Simulation summary

## α-cristobalite SiO₂(101) with a single-silanol density of 4.9 nm⁻², band of the Si-O stretch of OH bonded to Si (mixed with the bend of OH bonded to Si; motion of the slab's own bonds; 4 modes per cell) at the reacting site before the step O-H* + GaMe3 → O-GaMe2* + CH4, computational cell 1.6 nm² in area
DFT-PBEsol results
average length of the stretching bonds: 1.641 angstrom

## dissociation RuO(Me-amd)* → RuO* + Me-amd* on the Ru(0001) surface, Me-amd: N,N'-dimethylacetamidinate
rev-vdW-DF2 results
remark: this method missed its lab check
Ea from the adsorbed reactant: 0.52 eV

## InGaZnO₄ quenched into the amorphous state at 3 K ps⁻¹, O atom (bonded to 1 Ga and 3 Zn; 3.44 Å from the defect) at an O vacancy (charge 0; the missing O was bonded to 2 In and 1 Zn; nearest metals In at 1.8 Å, In at 1.9 Å, Zn at 2.0 Å, Ga at 3.0 Å and Zn at 3.4 Å)
HSE06 on r2SCAN geometries results
remark: such values missed their lab check; a learned potential made the glass
¹⁷O quadrupole coupling constant (C_Q): 3.80 MHz

## fluorinated alpha-Al₂O₃(0001), 15.3 F/nm², reaction Al(Me2amd)* + F* + H(Me2amd)(g) → Al(Me2amd)2* + HF(g) (Me2amd = N,N'-dimethylacetamidinate) at a top Al atom (originally bonded to 3 O and 3 F), periodic surface cell, 1.37 nm² in area
HSE06-D3(BJ)//r2SCAN+rVV10 results
remark: not checked against measurements
reaction energy of ligand uptake: 0.37 eV

## Si(100)-(2×1) surface with every surface dimer terminated by one F per atom, etch step F2(g) → F (on a further Si) + F (on its neighbour Si and the site's own Ge), with the surface's Si-Ge (the named bond) parted (the first reaction of F2 near the Ge-Si back bond of (*Si)2(*SiF)GeF; Ge in place of the reacting Si atom), periodic surface cell, 1.18 nm² in area
rev-vdW-DF2//r2SCAN+rVV10 results
remark: r2SCAN+rVV10 missed its lab check on barriers; another bond may react more easily
intrinsic barrier from the adsorbed state: 0.05 eV
TS energy relative to separated reactants: -0.08 eV
reverse activation barrier, Ea,rev: 5.29 eV
overall activation energy, taken as the largest climb from any state to a later one: 0.05 eV

## a-Si₃N₄ with an areal density of 4.3 per nm² for NH₂ and 4.3 per nm² for NH, reaction [C2H3O2]* + Mo(NtBu)2(NMe2)2 → NMe2* + [C2H3O2]Mo(NtBu)2(NMe2) (Mo(NtBu)2(NMe2)2 = bis(tert-butylimido)bis(dimethylamido)molybdenum) at a full inhibitor layer of acetic acid (bound by AcOH + NH2* → C2H3O2* + NH3; 4.3 per nm²), 10 Pa gas pressure, 1.16 nm² cell
transition-state theory on HSE06-D3(BJ)//r2SCAN+rVV10 results
remark: not checked against measurements; an unconfirmed saddle; crowded by its periodic images; its edge-sharing tetrahedra may be unusually reactive; one patch of a glass that a learned potential made; other bonds change too; the slab has a lower form; with estimated vibrations
common logarithm of the forward reaction rate coefficient (per second, from the adsorbed state) at 250 °C: -14.0

## m-HfO₂, Ti interstitial (Tiᵢ), total spin moment of 0 μB in the +2 charge state and 1 μB in the +1 charge state
r2SCAN + one-dimensional multiphonon theory with HSE06 coupling results
remark: the spin is unsure; a lower electronic state was found; from an extrapolated curve; other routes probably dominate; depends on where the coupling is taken; such values missed their lab check badly, and real capture can be far faster
σn(T = 300 K) for direct multiphonon capture of an electron at a defect of charge +2: 3.6e-18 cm²

## O vacancy with one H inside, in amorphous InZnO (cation ratio In:Zn = 5:1)
DD-PBE0 results
remark: a learned potential made the glass; not checked against measurements
standard deviation over sites of the reaction energy per H for filling the vacancy from H₂ gas, charge state +2 empty and +1 filled, Fermi level at the CBM: 0.50 eV
standard deviation over sites of the reaction energy per H for filling the vacancy from H₂ gas, charge state 0 empty and +1 filled, Fermi level at the CBM: 0.60 eV

## the gas-phase dissociative ionization e⁻ + MnMe(CO)3 → Mn(CO)3⁺ + CH3 + 2 e⁻
PBE0-D3(BJ)//ωB97X-D3(BJ) results
remark: not checked against measurements; a ground state's spin is unsure
thermochemical threshold at 0 K: 8.54 eV

## bare W(110), Hf(NO3)4 adsorbed on a full inhibitor layer of bis(dimethylamino)dimethylsilane (bound by SiMe2(NMe2)2 → SiC4H12N* + C2H6N*; 1.3 per nm²), 1.48 nm² cell
optB88-vdW//r2SCAN+rVV10 results
remark: not checked against measurements; the adsorbed precursor is ionized, so this holds only at about one per cell
adsorption energy of the intact molecule, negative when bound: -1.14 eV

## surface reaction CH₂CC(ads) + O(ads) → CHCC(ads) + OH(ads) on Mo(110)
harmonic transition-state theory on r2SCAN+rVV10//rev-vdW-DF2 results
remark: the same calculation in rev-vdW-DF2 missed its lab check on barriers
log10 of the forward rate constant in s⁻¹ at 200 °C, per site at unit coverages: -1.8
log10 of the forward rate constant in s⁻¹ at 300 °C, per site at unit coverages: 0.8
log10 of the forward rate constant in s⁻¹ at 400 °C, per site at unit coverages: 2.6
300 °C reverse rate constant per site at unit coverages, log10(k/s⁻¹): 6.5

## bare Cu(111) surface, ordered monolayer of the phosphonic acid C6H2F5O3P (R-PO(OH)2 → RPO3H* + ½ H2, R = pentafluorophenyl), grafting density 3.64 molecules/nm², 2 per simulation cell
BEEF-vdW on rev-vdW-DF2 geometries results
remark: not checked against measurements
average reaction energy per adsorbate (uncoated surface and gas as reference, negative = favourable): -1.24 eV
surface work function prior to functionalisation: 4.97 eV

## the gas-phase reaction SiI3N(CH3)2 → SiI3NCH3 + CH3
r2SCAN+rVV10//PBE0-D3(BJ) results
remark: not checked against measurements; a structure keeps a stray imaginary mode
ΔHr(T = 298 K): 318.5 kJ mol⁻¹

## amorphous GaZnO_x (Ga/Zn = 1/2), O atom (bonded to 3 Zn; 3.23 Å from the defect) at an O vacancy (charge 0; the missing O was bonded to 1 Ga and 2 Zn; nearest metals Ga at 1.5 Å, Zn at 1.6 Å, Zn at 2.0 Å, Ga at 3.1 Å and Zn at 3.6 Å)
DFT-r2SCAN results
remark: such values missed their lab check; a learned potential made the glass
¹⁷O quadrupole coupling constant (C_Q): 3.65 MHz
EFG asymmetry parameter η: 0.25

## free pair of neutral calcium and lanthanum atoms, lowest potential curve found, separated-atom asymptote set to zero
scalar-relativistic r2SCAN results
remark: not checked against measurements; r2SCAN's free La atom has a configuration that isn't the lowest in CCSD(T)
pair potential V(r) at r = 1 Å: 176.9 eV
pair potential V(r) at r = 1.1 Å: 117.9 eV
pair potential V(r) at r = 1.2 Å: 80.00 eV
pair potential V(r) at r = 1.3 Å: 55.07 eV
pair potential V(r) at r = 1.4 Å: 38.53 eV
pair potential V(r) at r = 1.5 Å: 27.08 eV

## gas-phase dissociation InMe(vinyl) → In(vinyl) + CH3
PBE0-D3(BJ)//ωB97X-D3(BJ) results
remark: not checked against measurements
BDE at 0 K: 1.09 eV